Compound, Case, Method, Remark, Result
amorphous oxide with a metal composition of In:Ga:Zn = 2:1:1, "O atom (neighbours In at 2.05 Å (which has 5 O), In at 2.09 Å (6 O), In at 2.19 Å (6 O); 2.94 Å from the defect) at an O vacancy (charge 0; the missing O was bonded to 1 In, 2 Ga and 1 Zn; nearest metals Ga at 1.6 Å, Ga at 1.6 Å, In at 2.2 Å, Zn at 2.4 Å and In at 3.7 Å), 1 eV broadening applied, energy calibrant: measured ZnO peak", r2SCAN with a full core hole, such values missed their lab check; a learned potential made the glass, photon energy at which the O K-edge absorption cross section first reaches 0.25 Mb 530.92 eV; center of gravity of the O K-edge absorption from 528 to 548 eV 538.14 eV; O K-edge XAS peak position (1st of 2 peaks) 533.1 eV; O K-edge absorption peak energy (2nd of 2 peaks) 538.3 eV
amorphous oxide with a metal composition of In:Ga:Zn = 1:1:4, "O atom (neighbours Ga at 1.82 Å (which has 4 O), Zn at 1.90 Å (3 O), Zn at 1.95 Å (4 O); 3.13 Å from the defect) at an O vacancy (charge 0; the missing O was bonded to 3 Zn; nearest metals Zn at 1.6 Å, Zn at 1.7 Å, Zn at 2.1 Å, Zn at 3.0 Å and Zn at 3.0 Å), 1 eV broadening applied, energy calibrant: measured ZnO peak", r2SCAN with a full core hole, such values missed their lab check; a learned potential made the glass, photon energy at which the O K-edge absorption cross section first reaches 0.25 Mb 531.72 eV; center of gravity of the O K-edge absorption from 528 to 548 eV 538.68 eV; O K-edge XAS peak position (1st of 3 peaks) 536.6 eV; O K-edge absorption peak energy (2nd of 3 peaks) 539.9 eV; O K-edge XANES peak position (peak 3 of 3) 542.5 eV
amorphous In-Ga-Zn oxide (In:Ga:Zn = 1:1:2), "O atom (neighbours Zn at 1.92 Å (which has 4 O), Zn at 2.01 Å (3 O), Zn at 2.07 Å (4 O), Zn at 2.13 Å (4 O); 2.49 Å from the defect) at an O vacancy (charge 0; the missing O was bonded to 1 In and 3 Zn; nearest metals In at 1.6 Å, Zn at 1.8 Å, Zn at 2.3 Å, Zn at 2.4 Å and Ga at 3.6 Å), 1 eV broadening, energy scale calibrated to ZnO's measured peak", r2SCAN with half a core hole, such values missed their lab check; a learned potential made the glass, photon energy at which the O K-edge absorption cross section first reaches 0.25 Mb 531.77 eV; center of gravity of the O K-edge absorption from 528 to 548 eV 538.53 eV; O K-edge XAS peak position (1st of 4 peaks) 534.0 eV; O K-edge absorption peak energy (2nd of 4 peaks) 536.9 eV; O K-edge XANES peak position (peak 3 of 4) 540.3 eV; O K-edge XANES peak energy (peak 4 of 4) 546.2 eV
amorphous InZnO_x (In/Zn = 1/1), "O atom (neighbours Zn at 1.91 Å (which has 4 O), Zn at 2.00 Å (4 O), Zn at 2.01 Å (4 O), In at 2.13 Å (4 O); 2.89 Å from the defect) at an O vacancy (charge 0; the missing O was bonded to 1 In and 2 Zn; nearest metals Zn at 1.4 Å, Zn at 1.7 Å, In at 1.9 Å, Zn at 3.4 Å and Zn at 3.5 Å), 1 eV broadening applied, energy calibrant: measured ZnO peak", LAK with a full core hole on r2SCAN geometries, such values missed their lab check; a learned potential made the glass, photon energy at which the O K-edge absorption cross section first reaches 0.25 Mb 532.30 eV; center of gravity of the O K-edge absorption from 528 to 548 eV 538.62 eV; O K-edge XAS peak position (1st of 2 peaks) 534.7 eV; O K-edge absorption peak energy (2nd of 2 peaks) 537.5 eV
amorphous In-Zn oxide (In:Zn = 5:1), "O atom (neighbours In at 2.02 Å (which has 5 O), In at 2.09 Å (5 O), In at 2.10 Å (3 O); 2.88 Å from the defect) at an O vacancy (charge 0; the missing O was bonded to 1 In and 2 Zn; nearest metals In at 1.7 Å, Zn at 1.7 Å, Zn at 2.6 Å, In at 3.5 Å and In at 3.6 Å), 1 eV broadening, energy scale calibrated to ZnO's measured peak", r2SCAN with a full core hole, such values missed their lab check; a learned potential made the glass, photon energy at which the O K-edge absorption cross section first reaches 0.25 Mb 531.24 eV; center of gravity of the O K-edge absorption from 528 to 548 eV 538.32 eV; O K-edge XAS peak position (1st of 4 peaks) 534.1 eV; O K-edge absorption peak energy (2nd of 4 peaks) 538.0 eV; O K-edge XANES peak position (peak 3 of 4) 540.6 eV; O K-edge XANES peak energy (peak 4 of 4) 546.9 eV
amorphous InGaO_x (In/Ga = 1/2), "O atom (neighbours Ga at 1.91 Å (which has 4 O), Ga at 1.93 Å (5 O), In at 2.05 Å (5 O); 1.44 Å from the defect) at an O vacancy (charge +2; the missing O was bonded to 1 In and 2 Ga; nearest metals Ga at 1.7 Å, Ga at 2.0 Å, In at 2.5 Å, Ga at 3.0 Å and Ga at 3.0 Å), 1 eV broadening applied, energy calibrant: measured ZnO peak", LAK with a full core hole on r2SCAN geometries, such values missed their lab check; a learned potential made the glass, photon energy at which the O K-edge absorption cross section first reaches 0.25 Mb 532.24 eV; center of gravity of the O K-edge absorption from 528 to 548 eV 538.59 eV; O K-edge XAS peak position (1st of 4 peaks) 534.3 eV; O K-edge absorption peak energy (2nd of 4 peaks) 536.6 eV; O K-edge XANES peak position (peak 3 of 4) 539.2 eV; O K-edge XANES peak energy (peak 4 of 4) 546.2 eV
amorphous Ga-Zn oxide (Ga:Zn = 2:1), "O atom (neighbours Ga at 1.80 Å (which has 4 O), Zn at 1.92 Å (4 O), Zn at 1.93 Å (5 O)), defect-free, quenched sample 2, 1 eV broadening, energy scale calibrated to ZnO's measured peak", r2SCAN with half a core hole, such values missed their lab check; a learned potential made the glass, photon energy at which the O K-edge absorption cross section first reaches 0.25 Mb 532.22 eV; center of gravity of the O K-edge absorption from 528 to 548 eV 539.04 eV; O K-edge XAS peak position (1st of 2 peaks) 538.4 eV; O K-edge absorption peak energy (2nd of 2 peaks) 546.5 eV
amorphous In-Ga oxide (In:Ga = 2:1), "O atom (neighbours Ga at 1.93 Å (which has 4 O), In at 2.10 Å (6 O), In at 2.17 Å (6 O), In at 2.34 Å (7 O)), defect-free, quenched sample 4, 1 eV broadening, energy scale calibrated to ZnO's measured peak", r2SCAN with a full core hole, such values missed their lab check; a learned potential made the glass, photon energy at which the O K-edge absorption cross section first reaches 0.25 Mb 532.35 eV; center of gravity of the O K-edge absorption from 528 to 548 eV 538.56 eV; O K-edge XAS peak position (1st of 2 peaks) 534.0 eV; O K-edge absorption peak energy (2nd of 2 peaks) 538.1 eV
amorphous oxide with a metal composition of In:Ga:Zn = 2:3:1, "O atom (neighbours Ga at 1.86 Å (which has 5 O), Ga at 1.87 Å (4 O), Ga at 1.93 Å (5 O)), pristine structure from quench run 4, 1 eV line broadening, absolute energy scale set by the measured peak of ZnO", LAK with a full core hole on r2SCAN geometries, such values missed their lab check; a learned potential made the glass, photon energy at which the O K-edge absorption cross section first reaches 0.25 Mb 533.35 eV; center of gravity of the O K-edge absorption from 528 to 548 eV 538.52 eV; O K-edge XAS peak position (1st of 2 peaks) 536.1 eV; O K-edge absorption peak energy (2nd of 2 peaks) 542.6 eV
non-crystalline InGaZnO4 formed by cooling at 3 kelvin per picosecond, "O atom (neighbours Zn at 1.96 Å (which has 4 O), Zn at 2.02 Å (4 O), Zn at 2.09 Å (4 O), In at 2.20 Å (6 O)), pristine structure from quench run 7, 1 eV line broadening, absolute energy scale set by the measured peak of ZnO", r2SCAN with a full core hole, such values missed their lab check; a learned potential made the glass, photon energy at which the O K-edge absorption cross section first reaches 0.25 Mb 532.05 eV; center of gravity of the O K-edge absorption from 528 to 548 eV 538.20 eV; O K-edge XAS peak position (1st of 3 peaks) 534.1 eV; O K-edge absorption peak energy (2nd of 3 peaks) 536.5 eV; O K-edge XANES peak position (peak 3 of 3) 542.8 eV
amorphous InGaO_x (In/Ga = 1/1), "O atom (neighbours Ga at 1.84 Å (which has 4 O), In at 2.07 Å (5 O), In at 2.24 Å (6 O)), pristine structure from quench run 6, 1 eV line broadening, absolute energy scale set by the measured peak of ZnO", LAK with a full core hole on r2SCAN geometries, such values missed their lab check; a learned potential made the glass, photon energy at which the O K-edge absorption cross section first reaches 0.25 Mb 531.79 eV; center of gravity of the O K-edge absorption from 528 to 548 eV 538.27 eV; O K-edge XAS peak position (1st of 4 peaks) 533.8 eV; O K-edge absorption peak energy (2nd of 4 peaks) 536.2 eV; O K-edge XANES peak position (peak 3 of 4) 538.7 eV; O K-edge XANES peak energy (peak 4 of 4) 542.9 eV
amorphous InZnO_x (In/Zn = 2/1), "O atom (neighbours In at 2.17 Å (which has 5 O), In at 2.18 Å (4 O), In at 2.26 Å (6 O), In at 2.30 Å (6 O); 3.77 Å from the defect) at an O vacancy (charge 0; the missing O was bonded to 2 In and 1 Zn; nearest metals In at 1.5 Å, In at 1.9 Å, Zn at 2.1 Å, Zn at 3.6 Å and In at 3.6 Å), 1 eV broadening applied, energy calibrant: measured ZnO peak", r2SCAN with half a core hole, such values missed their lab check; a learned potential made the glass; includes a lasting rearrangement of the glass, photon energy at which the O K-edge absorption cross section first reaches 0.25 Mb 531.21 eV; center of gravity of the O K-edge absorption from 528 to 548 eV 537.96 eV; O K-edge XAS peak position (1st of 2 peaks) 533.3 eV; O K-edge absorption peak energy (2nd of 2 peaks) 538.7 eV
amorphous oxide with a metal composition of In:Ga:Zn = 3:2:1, "O atom (neighbours Zn at 2.01 Å (which has 5 O), In at 2.11 Å (5 O), In at 2.17 Å (6 O), In at 2.26 Å (6 O)), pristine structure from quench run 6, 1 eV line broadening, absolute energy scale set by the measured peak of ZnO", r2SCAN with a full core hole, such values missed their lab check; a learned potential made the glass, photon energy at which the O K-edge absorption cross section first reaches 0.25 Mb 531.50 eV; center of gravity of the O K-edge absorption from 528 to 548 eV 538.58 eV; O K-edge XAS peak position (1st of 3 peaks) 533.1 eV; O K-edge absorption peak energy (2nd of 3 peaks) 538.1 eV; O K-edge XANES peak position (peak 3 of 3) 544.4 eV
amorphous GaZnO_x (Ga/Zn = 1/2), "O atom (neighbours Ga at 1.89 Å (which has 4 O), Ga at 1.90 Å (5 O), Zn at 2.01 Å (4 O), Zn at 2.45 Å (5 O)), pristine structure from quench run 1, 1 eV line broadening, absolute energy scale set by the measured peak of ZnO", LAK with a full core hole on r2SCAN geometries, such values missed their lab check; a learned potential made the glass, photon energy at which the O K-edge absorption cross section first reaches 0.25 Mb 532.34 eV; center of gravity of the O K-edge absorption from 528 to 548 eV 538.69 eV; O K-edge XAS peak position (1st of 3 peaks) 534.3 eV; O K-edge absorption peak energy (2nd of 3 peaks) 538.3 eV; O K-edge XANES peak position (peak 3 of 3) 545.3 eV
amorphous InGaO_x (In/Ga = 1/5), "O atom (neighbours Ga at 1.80 Å (which has 4 O), Ga at 1.90 Å (5 O), Ga at 2.10 Å (5 O)), pristine structure from quench run 4, 1 eV line broadening, absolute energy scale set by the measured peak of ZnO", LAK with a full core hole on r2SCAN geometries, such values missed their lab check; a learned potential made the glass, photon energy at which the O K-edge absorption cross section first reaches 0.25 Mb 532.26 eV; center of gravity of the O K-edge absorption from 528 to 548 eV 538.78 eV; O K-edge XAS peak position (1st of 2 peaks) 534.1 eV; O K-edge absorption peak energy (2nd of 2 peaks) 539.0 eV
amorphous InZnO_x (In/Zn = 1/2), O atom (of those within 4 Å) whose 1s level changes most at an O vacancy (charge +2), LAK with a full core hole on r2SCAN geometries, such values missed their lab check; a learned potential made the glass; some sites aren't minima in HSE06; some sites include a lasting rearrangement of the glass, "mean O K-edge onset energy of the 10 sites coordinated by 1 In and 3 Zn (at a cross section of 0.25 Mb, 1 eV broadening, aligned to the experimental ZnO peak) 531.54 eV; arithmetic mean of the oxygen K-edge onsets of the 5 sites whose bonding environment is 4 Zn (defined at 0.25 Mb, 1 eV spectral broadening, energy axis calibrated with the measured ZnO peak) 531.60 eV; centre of gravity of the oxygen K-edge absorption spectrum over 528–548 eV, with 1 eV broadening and calibration to the measured peak of ZnO, averaged across 31 sites 538.32 eV; O K-edge absorption centroid (528–548 eV, 1 eV broadening, calibrated to the measured ZnO peak, minimum over 31 sites) 537.62 eV; max E_centroid across 31 sites for O K-edge XAS (528–548 eV, 1 eV broadening, calibrated on the measured ZnO peak) 538.83 eV; O K-edge NEXAFS centroid variability between sites (1 SD, n = 31) 0.23 eV"